Simulation summary

A surface Hf atom (bonded to 6 O, and to F of the adsorbate; 1.3 Å below the adsorbate-free surface's top heavy atom) beside reacted CF2 (split into CF (on Hf and O) and F (on Hf)) on clean (-111) face of HfO2 in the monoclinic phase (coverage 0.76 × 10¹⁴ cm⁻²) was studied in HSE06 ΔSCF on r²SCAN+rVV10 geometries (remark: its lab check passed, but had no case like this; its calibration, in a metal, may not carry over; other products may be lower; less sure for a transition metal in a compound), where its Hf 4f7/2 binding energy (referenced to the vacuum level of the adsorbate-free surface, calibrated to one measured line) equals 21.42 eV.